Computed values

Task: estimate the DFT-PBEsol result for CuLi5O2Te [P4/mmm, No. 123] (remark: doubtful).
Answer: hole conductivity effective mass (directional harmonic mean) 0.413 mₑ